Simulation summary

formula, space group, case, functional, remark, result
ZrTiN2(10-10) slab, #164, film thickness 3.6 Å, HSE06, doubtful: it includes the strain energy of another functional's geometry, surface energy 2.68 J/m2
La3AuGa3Ge2, P-62m, "(10-10) surface, 12.6 Å film", r2SCAN+D3(BJ)-ATM+SOC, doubtful: it includes the strain energy of another functional's geometry, surface energy 0.90 J/m2
CsCO3, R-3c, "neutral C vacancy, 40-atom cell", PBEsol, -, mean outward shift of the defect site's first shell of neighbours -0.449 Å; largest shift of a host atom 0.449 Å
Ru5Ir6Co, #71, -, PBEsol, -, longitudinal speed of sound in a polycrystal 6.124 km/s; transverse speed of sound in a polycrystal 3.646 km/s; elastic Debye temperature 505.3 K
CaRhGeSi2(100) slab, #107, film thickness 8.3 Å, PBEsol, -, surface energy 1.12 J/m2
Rb2TaCl6(111) slab, #225, film thickness 11.5 Å, r2SCAN, -, work function 3.32 eV
Zr5Ga4, #193, "point defect Ta_{Zr} (14-fold site), substituted fraction x = 1/20", HSEsol, -, density of states within about 0.4 eV of the Fermi level 0.660 states/eV per atom
NiHgF6, #148, "point defect v_{Hg}^{×}, 32 atoms per supercell", DD-r2SCANH, -, calculated widest gap near the Fermi level 2.277 eV; calculated gap between filled and empty levels 0.000 eV; net spin moment of the cell 2 μB; largest spin moment on one atom 0.267 μB
La2Ru2Ga2C, #12, -, r2SCAN+SOC, -, density of states within about 0.2 eV of the Fermi level 0.470 states/eV per atom
Pd12AgSn3, P4/mmm, -, HSE06, -, density of states within about 0.4 eV of the Fermi level 0.455 states/eV per atom
Ti2Ni2AlBi, #122, -, HSE06, -, electron effective mass 0.55 m_e
rock salt calcia, #225, "point defect Br_{O}, substituted fraction x = 1/16", MACE-MPA-0 (machine-learned potential), -, substitution energy 4.28 eV
ScAgAs2(100) slab, #129, film thickness 9.6 Å, r2SCAN, -, mean distance to the nearest neighbour 2.686 Å; distance between the film's outermost nuclei 8.148 Å; shortest distance between two atoms 2.565 Å
CaLaRh4In2, #187, -, PBEsol, -, calculated band gap 0.00 eV
BaCaAg2Zn2(11-20) slab, #164, film thickness 7.0 Å, SevenNet-l3i5 (machine-learned potential), -, surface energy 0.50 J/m2
SrCa2Mg3O6, #12, -, SCAN, doubtful: it includes the strain energy of another functional's geometry, energy of mixing from SrCa5O6 and SrMg5O6 in the C2/m structure 63.35 meV/atom